Computed values

Within r2SCAN+rVV10//rev-vdW-DF2, the reaction MoCpN* → MoN* + (Cp)* on Mo/N-terminated β-Mo2N(001) (remark: this method puts whole depositions too far uphill) is found to have a ΔE of reaction with adsorbates at infinite separation of 0.74 eV.
gaseous MoF(OH) (name: fluoro(hydroxo)molybdenum) was studied in ωB97M-V//ωB97X-D3(BJ) (remark: not checked against measurements), where its ionization energy without geometry relaxation equals 8.25 eV, its IE_ad equals 7.86 eV and its EA_vert equals 0.86 eV.
Within LC-ωPBE-D3(BJ)/SMD//B3LYP-D4, the aqueous cleavage of the Si-O bond of Si(OH)2-O in the ring Si(OH)2O(Si(OH)2O)3 (a cluster model of SiO2) by HF (3 further explicit waters, etchant at 1 mol/L, associative path) (remark: this method missed its lab check) is found to have a relative Gibbs energy of the pre-reactive complex (25 °C, separated reactants as zero) of 9.0 kJ mol⁻¹, a G(TS1) − G(separated reactants) for Si–F bond formation with H transfer at 25 °C of 55.5 kJ mol⁻¹, a relative Gibbs energy of intermediate 1 (adduct, 25 °C, separated reactants = 0) of 16.8 kJ mol⁻¹, a free energy of intermediate 2 (an adduct) with respect to the isolated reactants at 25 °C of 36.4 kJ mol⁻¹, a Gibbs free energy change for forming the third intermediate (adduct) from the isolated reactants at 25 °C of 29.1 kJ mol⁻¹ and a G<sub>rel</sub> of the 4th TS (Si–O bond-breaking step, 25 °C, separated reactants as reference) of 34.0 kJ mol⁻¹.
Within PBEsol, the [1-10] step on the (110) surface of cubic Cu (Fm-3m, cubic) (unreconstructed, one layer high, from the vicinal (3 3 -1) surface with terraces 5.3 Å wide, for the Cu atom with 11 neighbours within 3.03 Å) is found to have a z − z<sub>bulk</sub> (z along the outward normal of the vicinal surface) of 0.02 Å, an average bond length change relative to bulk of -0.3 % and a centroid of the occupied d-projected DOS with respect to E<sub>F</sub> of -2.82 eV.
A freestanding 1-nm-thick (110)-oriented thin film of cubic AlCo (Pm-3m, cubic) (5 atomic layers) was studied in r2SCAN on rescaled PBEsol geometries (remark: this method missed its lab check on elements' work functions), where its Φ equals 4.92 eV.
A Zn atom (bonded to 4 O; 2.42 Å from the defect) at interstitial H (charge -1; as a hydroxyl; nearest metals Zn at 2.4 Å, Ga at 2.6 Å, Ga at 2.7 Å, Zn at 3.0 Å and Ga at 3.0 Å) in amorphous In-Ga-Zn oxide (In:Ga:Zn = 1:1:2) was studied in HSE06 on r2SCAN geometries (remark: such values missed their lab check; a learned potential made the glass; metals trap two of the electrons, and in HSE06 such forms are almost never as stable as charge +1), where its nuclear quadrupole coupling constant C_Q of ⁶⁷Zn equals 47.5 MHz.
the gas-phase reaction CuCl(N2) → CuCl + N2 was studied in ωB97M-V//PBE0-D3(BJ) (remark: this method missed its lab check; unsure, as CCSD(T) disagrees), where its bond strength as the dissociation enthalpy at T = 298 K equals 89.5 kJ mol⁻¹, its reaction Gibbs free energy at 298 K and 1 bar equals 49 kJ mol⁻¹, its reaction Gibbs free energy at 500 K and 1 bar equals 21 kJ mol⁻¹ and its reaction Gibbs free energy at 700 K and 1 bar equals -7 kJ mol⁻¹.
Within PBEsol, zb-Al<sub>0.67</sub>Sc<sub>0.33</sub>N:La with La on 12.5% of cation sites (stress-free, one quasi-random Al26Sc16La6N48 cell) (remark: not checked against measurements) is found to have a ΔE relative to wurtzite of 116.9 meV per formula unit.
germanium-alloyed rutile TiO<sub>2</sub> containing 1 Ge in place of Ti per 8 formula units ((110) film clamped to the lattice of SnO2, space group P1, the ideal rutile cell's axes a ≤ b, single domain at 0 K and fixed strain) was studied in PBEsol (remark: the same calculation in r2SCAN+rVV10 missed its lab check; for one orientation of the dopants; the cell is polar, so this may be a frozen ferroelectric's response; r2SCAN+rVV10 missed a lab check of how strain shifts anatase's soft mode; undoped rutile TiO2 comes out much too soft), where its change in out-of-plane polarization from 0 to 1 MV/cm, for the softer sign of the field equals 6.23 μC/cm2 and its capacitive energy density at 1 MV/cm (E ⊥ film plane, softer bias direction) equals 3.23 J/cm³.
Within r2SCAN-D4//ωB97X-D3(BJ), gaseous CoF(CO)2 (name: dicarbonylfluorocobalt) (remark: not checked against measurements) is found to have an ionization energy without geometry relaxation of 9.48 eV, an IE_ad of 9.07 eV, an EA_ad of 2.06 eV and an E(neutral) − E(anion) at the anion's equilibrium geometry of 2.16 eV.
Within PBEsol, Al-doped polar orthorhombic Hf<sub>0.5</sub>Zr<sub>0.5</sub>O<sub>2</sub> (Pca2₁) with Al on 12.5% of cation sites and charge-compensating vacancies on 3.12% of O sites (stress-free, one quasi-random Hf14Zr14Al4O62 cell, single domain, axis 1 the long one and 3 along the polarization as counted from fluorite) (remark: not checked against measurements; a more distorted form of the stress-free polar phase is lower; linear only in small strains) is found to have an elastic modulus C44 of 69 GPa, an elastic modulus C55 of 28 GPa and an elastic modulus C66 of 63 GPa.
the CClI + Cl⁻ channel of DEA to gaseous CCl<sub>2</sub>I was studied in r2SCAN-D4//ωB97X-D3(BJ) (remark: not checked against measurements), where its thermochemical threshold at 0 K equals -0.42 eV.
Within rev-vdW-DF2//r2SCAN+rVV10, β-Si<sub>3</sub>N<sub>4</sub>(0001) with 6.0 Cl and 6.0 NH per nm² and adsorbed H<sub>2</sub>O (coverage 0.67 per nm², reacted: split into OH (on Si) and HCl (with Cl from the surface, unbound), 1 O-H bond opened) (remark: not checked against measurements; other products may be lower) is found to have an energy of reactive adsorption from the gas phase, negative for exothermic adsorption of -0.47 eV.
the gas-phase dissociative electron attachment e⁻ + Ti(NMe2)(OH)3 → Ti(OH)3 + NMe2⁻ was studied in r2SCAN-D4//ωB97X-D3(BJ) (remark: not checked against measurements), where its thermochemical threshold at 0 K equals 2.68 eV.
monoclinic (P21/c) ZrO<sub>2</sub> with Ga on 3.12% and Sc on 3.12% of cation sites and compensating vacancies on 1.56% of O sites (stress-free, one quasi-random Zr30GaScO63 cell) was studied in LDA (remark: not checked against measurements), where its average ion-clamped dielectric constant ε<sub>∞</sub> equals 5.24.
atomic Al adsorbed on Al-terminated θ-CuAl2(001) precovered with 15.7 Al per nm² (1.46 nm² cell) was studied in rev-vdW-DF2 (remark: this method missed its lab check on clean surfaces; the surface itself rearranges), where its formation energy relative to Al(s) equals 0.18 eV and its change in E<sub>ads</sub> with respect to the pristine surface (positive = less strongly bound) equals 0.12 eV.
Within B2GP-PLYP-D3(BJ)//ωB97X-D3(BJ), gaseous MoCl(NCMe)⁻ (quintet, anion of: (acetonitrile)chloromolybdenum) is found to have a ΔE<sub>elec</sub> (septet minus quintet) of 0.41 eV.
Within HSE06 + Boltzmann transport with a constant mean free path, hexagonal InMg<sub>3</sub> (P6<sub>3</sub>/mmc, hexagonal) (r2SCAN structure) (remark: not checked against measurements) is found to have a transverse ordinary magnetoresistance Δρ/ρ<sub>0</sub> (three-axis mean, B × mean free path = 100 T·nm) of 4.8 %, a transverse ordinary magnetoresistance Δρ/ρ<sub>0</sub> (three-axis mean, B × mean free path = 1000 T·nm) of 82 %, an orbital Δρ<sub>∥</sub>/ρ<sub>0</sub> averaged over three axes at Bℓ = 100 T·nm of 2.5 % and an orbital Δρ<sub>∥</sub>/ρ<sub>0</sub> averaged over three axes at Bℓ = 1000 T·nm of 31 %.
Within scalar-relativistic r2SCAN, the I–Xe pair (neutral atoms, isolated) (lowest electronic state found, spin-unrestricted) (remark: spin-contaminated, so the true ground state's may differ) is found to have a net number of unpaired spins at a separation of 0.6 Å of 1 and a net number of unpaired spins at a separation of 0.9 Å of 1.
Within LAK on r2SCAN geometries, an H atom (neighbours In at 1.71 Å (which has 3 O), In at 2.39 Å (5 O); nearest O at 2.37 and 2.43 Å) at an O vacancy holding two H (charge 0; as two H on metals; the missing O was bonded to 3 In and 1 Ga; nearest metals Ga at 1.9 Å, In at 2.3 Å, In at 2.3 Å, In at 2.4 Å and In at 3.5 Å) in non-crystalline In–Ga–Zn oxide with [In]:[Ga]:[Zn] = 5:1:3 (remark: such values missed their lab check, which had only other elements; a learned potential made the glass) is found to have a ²H quadrupole coupling C_Q (eQV_zz/h) of 0.062 MHz and a quadrupolar asymmetry parameter η<sub>Q</sub> of 0.28.
Within r2SCAN+rVV10, an inhibitor layer of (3-aminopropyl)triethoxysilane (bound by APTES + H* → SiC7H18NO2* + C2H6O) on amorphous SiO<sub>2</sub> surface with an OH density of 4.1 nm⁻² (1.45 nm² cell, 0.7 molecules per nm²) (remark: one patch of a glass that a learned potential made; the slab has a lower form) is found to have an average length of the Si–O bonds anchoring the molecules to the surface of 1.63 Å, a mean Bader (QTAIM) charge of a molecule's largest adsorbed fragment of 1.00 e and a change in surface dipole moment per simulation cell from the uninhibited surface (positive when its positive end faces outward) of 0.38 e Å.
An N dangling bond (backed by two Si) with added F (charge 0; at the interface; nearest its centre are F at 0.7 Å, N at 0.7 Å and Si at 2.0 Å) in a stack of Si3N4 on Si(001) was studied in PBEsol on HSE06 geometries (remark: atoms' shifts narrowly missed their lab check; one small model of the interface), where its defect-induced initial-state Si 2p binding-energy shift averaged over 2 atoms 3.3 Å from the defect center equals 0.03 eV, its defect-induced initial-state N 1s CLS of a single atom at 3.4 Å from the centre of the defect equals 0.21 eV and its defect-induced initial-state Si 2p CLS of a single atom at 3.8 Å from the centre of the defect equals -0.02 eV.
Tetrakis(dimethylamido)molybdenum adsorbed on a full inhibitor layer of (dimethylamino)trimethylsilane (bound by SiMe3(NMe2) → SiC5H14N* + ½ H2; 2.0 per nm²), less one molecule per cell, on bare W(110) (1.48 nm² cell, gas at 10 Pa) was studied in transition-state theory on r2SCAN+rVV10 (remark: not checked against measurements; with estimated vibrations), where its log10(θ) at adsorption-desorption equilibrium for the intact molecule, 250 °C, reactions ignored equals 0.0.
orthorhombic AlNi<sub>2</sub>Lu<sub>2</sub> (Immm, orthorhombic) (r2SCAN structure, axes a < b < c) was studied in r2SCAN+SOC, where its ballistic conductance per unit area across the (111) plane equals 0.589 ×10¹⁵ S/m².
Within HSE06 (relaxed in HSE06), an O vacancy in amorphous In-Ga-Zn oxide (In:Ga:Zn = 2:1:2) (161-atom sample no. 3, Fermi level at the conduction band minimum, against ½O2) (remark: a learned potential made the glass; not checked against measurements) is found to have a sum of the lowest formation energy and the long-range migration barrier, charge +2 of 3.33 eV.
Within r2SCAN, S on O's site in monoclinic ZrO2 (P21/c) (charge 0, on the O site with 3 Zr at 2.05 to 2.16 Å) (remark: such values missed their lab check) is found to have an O 1s binding energy shift from the defect-free crystal in the initial-state approximation, for one atom 2.7 Å from the defect centre (lower value of 2 site types at this distance) of -0.15 eV, an O 1s BE shift vs. defect-free bulk in the initial-state approximation (single atom 2.7 Å from the defect centre, higher-valued of 2 environments at this distance) of -0.04 eV, an O 1s binding energy shift from the defect-free crystal in the initial-state approximation, for one atom 2.8 Å from the defect centre (lower value of 2 site types at this distance) of -0.15 eV, an O 1s BE shift vs. defect-free bulk in the initial-state approximation (single atom 2.8 Å from the defect centre, higher-valued of 2 environments at this distance) of -0.05 eV, an O 1s initial-state CLS (binding-energy scale, perfect-crystal reference) of one atom at a distance of 2.9 Å from the defect centre of 0.03 eV and an O 1s BE(defective) − BE(pristine), initial state only, 2-atom mean for the lower-valued of 2 kinds of site at 3.0 Å from the defect centre of -0.09 eV.
Within CCSD(T)//PBE0-D3(BJ), the gas-phase reaction Cd(NMe2)2 → CdH(NMe2) + MeN=CH2 (remark: not checked against measurements) is found to have a ΔH_298K for the reaction of 60.6 kJ mol⁻¹.
the Be–Pt pair (neutral atoms, isolated) (lowest electronic state found, relative to the separate atoms) was studied in scalar-relativistic LDA (remark: not checked against measurements), where its interaction energy at a separation of 0.45 Å equals 680.2 eV, its interaction energy at a separation of 0.5 Å equals 496.0 eV and its interaction energy at a separation of 0.6 Å equals 278.1 eV.
the gas-phase dissociative ionization e⁻ + TeCl(NHMe) → TeCl⁺ + NHMe + 2 e⁻ was studied in B2GP-PLYP-D3(BJ)//ωB97X-D3(BJ) (remark: not checked against measurements), where its thermochemical threshold at 0 K equals 10.99 eV.
polar Pca2₁ HfO<sub>2</sub> with cation-site fractions of 6.25% Y and 6.25% Nb (stress-free, one quasi-random Hf28Y2Nb2O64 cell, uniform polarization reversal with the polar and spacer layers swapping roles) was studied in PBEsol (remark: not checked against measurements; another path to the same state is lower), where its energy barrier to polarisation reversal, ΔE<sub>b</sub> equals 79.5 meV per formula unit.
The reaction O-H* + HfI4 → O-HfI3* + HI on amorphous MoO3 with 4.1 OH per nm² (a model of molybdenum's native oxide) (1.46 nm² cell) was studied in HSE06-D3(BJ)//r2SCAN+rVV10 (remark: r2SCAN+rVV10 missed its lab check on barriers; one patch of a glass that a learned potential made), where its apparent barrier (transition state vs. separated reactants) equals -0.94 eV.
Within r2SCAN+rVV10, a C atom (bonded to 3 H and N, and to Ru of the surface; one of 2 alike) of intact adsorbed Sn(NMe2)4 on bare RuAl(110) surface (coverage 1.00 per nm²) (remark: partly dissociated, with a bond stretched by over 18%; at best metastable, as a reacted form is lower) is found to have a minimum C–H bond length of 1.10 Å, a largest bonded C–H distance of 1.16 Å, a d_C-N of 1.44 Å, a C–Ru bond length to the surface of 2.51 Å and a height relative to the topmost heavy atom of the surface before adsorption of 2.4 Å.